First-principles data

We ran r2SCAN meta-GGA on CaInGaSn [Pmmm] and found that its lightness (L*) is 90, its CIELAB a* (+ red, − green) is 1, its colour coordinate b* is 1 and its chroma in the CIE L*a*b* colour space is 1. We ran r2SCAN meta-GGA on Cu3Ga3SiSe8 [P-4] and found that its 11 component of the elastic stiffness tensor in Voigt notation is 84.2 GPa, its 12 component of the elastic stiffness tensor in Voigt notation is 39.7 GPa, its 13 component of the elastic stiffness tensor in Voigt notation is 47.8 GPa, its 33 component of the elastic stiffness tensor in Voigt notation is 83.5 GPa, its 44 component of the elastic stiffness tensor in Voigt notation is 43.2 GPa and its 66 component of the elastic stiffness tensor in Voigt notation is 37.7 GPa. We ran r2SCAN+rVV10 on CsGaI4 [I-4] and found that its Ga quadrupolar coupling constant C_Q (absolute value) is 1.60 MHz, its highest ν_NQR(Ga) is 0.801 MHz, its I-site V_zz is 57.0 ×10²¹ V/m², its EFG asymmetry (I) is 0.11, its I quadrupolar coupling constant C_Q (absolute value) is 947 MHz and its highest ν_NQR(I) is 284 MHz. We ran r2SCAN meta-GGA on Ca3Ir2Ge2 [Pbcm] and found that its (ρλ)_max (worst transport axis) is 94.8 ×10⁻¹⁶ Ω m². When ZnMo2O4 [Fd-3m] is calculated with r2SCAN+U, the Pugh ratio (K/G) is 4.05, the v_l is 5.96 km/s, the shear sound velocity is 2.57 km/s, the mean sound speed is 2.90 km/s, the Debye temp. is 378 K and the minimum phonon thermal conductivity is 1.2 W/(m K). We ran r2SCAN meta-GGA on Sr2Ir2In3Sn [Cm] and found that its hyperbolic spectral bandwidth Δ(ħω) is 0.00 eV and its absorptive part ε_2 of the interband dielectric function averaged from 800 to 2500 nm is 29. When Ti4Ir5In [P4/mmm] is calculated with r2SCAN meta-GGA, the density of states at the Fermi level is 1.01 per eV per atom. When Cs2CrAs2 [Ibam] is calculated with r2SCAN+rVV10, the calculated energy gap is 0.00 eV. When FrRbS2 [Imm2] is calculated with r2SCAN+rVV10, the ⟨V_Bader⟩(Fr) is 43.9 Å3, the ⟨V_Bader⟩(Rb) is 30.5 Å3 and the ⟨V_Bader⟩(S) is 36.3 Å3. We ran r2SCAN meta-GGA on Fe3Ge [I4/mmm] and found that its occupation n_3d per Fe atom is 6.8, its centroid of the occupied Fe 3d PDOS (E_F = 0) is -2.80 eV, its occupation n_4s per Ge atom is 1.5, its centroid of the occupied Ge 4s PDOS (E_F = 0) is -10.15 eV, its occupation n_4p per Ge atom is 3.4 and its centroid of the occupied Ge 4p PDOS (E_F = 0) is -4.68 eV. We ran r2SCAN+rVV10 on LaCeH2Br4 [P-6m2] and found that its dE_g/dP is -6.8 meV/GPa, its calculated band gap volume deformation potential is 0.15 eV, its calculated slope of the minimum direct gap vs. ln(V/V_0) is 0.15 eV, its logarithmic volume derivative of the magnetic moment is 0.03 and its bulk modulus (K) is 21.7 GPa. When Ca2LuBiO6 [P21/c] is calculated with r2SCAN meta-GGA, the average Bader charge of Ca is 1.60 e, the average Bader charge of Lu is 2.20 e, the average Bader charge of Bi is 2.60 e and the average Bader charge of O is -1.33 e. We ran r2SCAN meta-GGA on Mo3Pt2N [P4132] and found that its Mo-site V_zz is -4.60 ×10²¹ V/m², its EFG asymmetry (Mo) is 0.65, its Mo quadrupolar coupling constant C_Q (absolute value) is 2.45 MHz, its highest ν_NQR(Mo) is 0.686 MHz, its N-site V_zz is 0.65 ×10²¹ V/m² and its EFG asymmetry (N) is 0.00. When PdC10N2H8Br2Cl2 [P-1] is calculated with r2SCAN+rVV10, the distance between the nearest hydrogen and carbon atoms is 1.08 Å, the distance between the nearest nitrogen and carbon atoms is 1.34 Å, the smallest carbon–carbon separation d_min is 1.38 Å, the distance between the nearest carbon and bromine atoms is 1.88 Å, the distance between the nearest nitrogen and palladium atoms is 2.02 Å and the distance between the nearest palladium and chlorine atoms is 2.31 Å. When Mg5In2Al [I4/mmm] is calculated with r2SCAN meta-GGA, the plasma energy is 7.66 eV, the rms electron group velocity at E_F is 11.2 ×10⁵ m/s, the resistivity–mean free path product (ρλ) is 9.93 ×10⁻¹⁶ Ω m², the smallest principal plasma frequency is 7.21 eV, the largest intraband plasma frequency is 7.87 eV and the ρ × λ (best axis) is 9.56 ×10⁻¹⁶ Ω m². We ran r2SCAN meta-GGA on Ir2AlB2 [I4/mmm] and found that its (ρλ)_max (worst transport axis) is 27.7 ×10⁻¹⁶ Ω m². We ran r2SCAN meta-GGA on CrV4S8 [P63/mmc] and found that its average volume per atom is 16.4 Å³/atom. When La2Mg3Cu9 [C222] is calculated with r2SCAN meta-GGA, the density of states at the Fermi level is 0.42 per eV per atom. We ran r2SCAN+rVV10 on Ba2InAsO [P21/m] and found that its effective hole mass 6° away from the [101] direction is 1.1 m_e, its effective mass of holes in the b direction is 1.5 m_e and its m_h* (21° from a) is 3.3 m_e. When Zr2TiNi4As4 [Pm] is calculated with r2SCAN meta-GGA, the average Bader charge of Zr is 1.64 e, the average Bader charge of Ti is 1.40 e, the average Bader charge of Ni is -0.19 e and the average Bader charge of As is -0.98 e. We ran r2SCAN meta-GGA on Tl3Ca2HgF9 [P-3m1] and found that its average volume per atom is 17.9 Å³/atom. We ran r2SCAN meta-GGA on Ba2Pd4GeAs3 [P-4m2] and found that its average Bader charge of Ba is 1.29 e, its average Bader charge of Pd is -0.38 e, its average Bader charge of Ge is 0.09 e and its average Bader charge of As is -0.38 e. When ordered CaSn0.5Ge0.5 [Amm2] is calculated with r2SCAN meta-GGA, the density of states at the Fermi level is 0.38 per eV per atom. We ran r2SCAN meta-GGA on SrCaMgAl [F-43m] and found that its average volume per atom is 30.4 Å³/atom.